First-principles data

## clean Si(001)-2×1, neutral Te atom on Si's site, 2.36 nm² cell
r2SCAN+rVV10 results
remark: a structure isn't fully relaxed
mean Te–host bond distance at a ninth-layer site: 2.65 Å

## clean Si(001)-2×1 with its outermost two layers replaced by Ge, neutral Te atom on Si's site, 2.36 nm² cell
r2SCAN+rVV10 results
remark: includes a rearrangement of the surface
⟨d(Te–host)⟩, layer 3, under a dimer row: 2.76 Å